| Compound | Space group | System | Functional | Remark | Result |
|---|---|---|---|---|---|
| Pt5Sn | P-1, No. 2 | - | optB88-vdW | - | average DOS within approximately ±0.4 eV of the Fermi level 0.800 states/eV per atom |
| Ga2Ir3Sr | P6/mmm, No. 191 | - | SCAN | - | cell volume per atom 17 Å³ per atom |
| SnTi2 | P63/mmc, No. 194 | pressure: 8 GPa | DFT-PBEsol | - | calculated bandgap energy 0.0 eV |
| AgSTeTl | I212121, No. 24 | - | DFT-PBEsol | - | lowest optical-branch frequency at the BZ center (negative for an imaginary mode) 21.64 1/cm |
| AlHO3Sr2 | I4mm, No. 107 | biaxially strained by +3% in the (110) plane | DFT-PBEsol | - | lowest optical-branch frequency at the BZ center (negative for an imaginary mode) 108.1 1/cm; orientationally averaged electronic relative permittivity εr,∞ 3.853; orientationally averaged refractive index in the long-wavelength limit 1.963 |
| AgCuZnSnTe4 | I-4 | - | DFT-r2SCAN | - | lowest optical-branch frequency at the BZ center (negative for an imaginary mode) 40.73 1/cm; average κL at 300 K 3.344 W/m·K; κL perpendicular to c at 300 K 3.524 W/m·K; c-axis lattice thermal conductivity at 300 K 2.982 W/m·K; mean phonon thermal conductivity κph at 300 K, excluding phonon-isotope scattering 3.375 W/m·K |
| CaF6MgRb2 | Fm-3m, No. 225 | pressure: 1.5 GPa | DFT (LDA) | - | cell volume per atom 14 Å³ per atom |
| Sc4ZnZr | P4/mmm, No. 123 | - | DFT-PBEsol | - | bulk modulus 67 GPa |
| CuRhSnTi | F-43m, No. 216 | - | DFT-PBEsol | without LO-TO splitting | highest optical phonon frequency at Γ 208 1/cm |
| Ca4CdS6Sr | C2/m, No. 12 | - | DFT-PBEsol | - | calculated bandgap energy 2.5 eV |
| C2SiTi | Cm, No. 8 | - | DFT-HSE06 | - | calculated bandgap energy 1.9 eV |
| Heusler Co2MnSi | Fm-3m, No. 225 | biaxially strained by +0.5% in the (001) plane | PET-OMat-S (machine-learned potential) | - | energy difference ΔE with respect to the unstrained lattice 0.382 meV/atom; average in-plane stress (tensile positive) 1.166 GPa |
| ZrCu2Ga | Fm-3m | -2.25% uniaxial strain along [111] | DFT-r2SCAN | - | average DOS within approximately ±0.2 eV of the Fermi level 0.282 states/eV per atom; average Fermi velocity 7.824 10⁵ m/s; energy difference ΔE with respect to the unstrained lattice 4.194 meV/atom; σ_uniaxial (tensile > 0) -4.394 GPa |
| C2MoN4Nb4W | Cm, No. 8 | - | DFT-PBEsol | - | cell volume per atom 11 Å³ per atom |
| AuBaO4 | P-1, No. 2 | fixed BaCuO4 cell | DFT-HSE06 | - | mean NN distance 1.818 angstrom; Au-site bond length averaged over the 4 nearest neighbours 1.977 angstrom |
| BiIn3Pt | Cm, No. 8 | - | PET-OMat-S (machine-learned potential) | - | cell volume per atom 28 Å³ per atom |
| CdHgSeTe3Zn2 | Cm, No. 8 | biaxially strained by +1% in the (001) plane | DFT-HSE06 | - | cell volume per atom 31 Å³ per atom |
| Sc2ZrRu3Si3 | Amm2 | - | DFT-HSE06 | - | cell volume per atom 15 Å³ per atom |
| CoV | Pm-3m, No. 221 | - | DFT-PBEsol | without LO-TO splitting | highest optical phonon frequency at Γ 204 1/cm |
| Mg2CdSe2Te | Cmc21 | - | DFT-PBEsol | - | cell volume per atom 29 Å³ per atom |
| MnP-type nickel monosilicide | - | - | DFT-HSE06 | - | lowest optical-branch frequency at the BZ center (negative for an imaginary mode) 158.9 1/cm |
| CoGaPtTi | I-4m2, No. 119 | pressure: 4 GPa | TM | - | cell volume per atom 13 Å³ per atom |
| Mg5S3SeTe | Imm2, No. 44 | pressure: 0.5 GPa | DFT-r2SCAN | - | cell volume per atom 25 Å³ per atom |
| Hf4ZrRh | P4/mmm | - | PET-OMat-S (machine-learned potential) | - | cell volume per atom 21 Å³ per atom |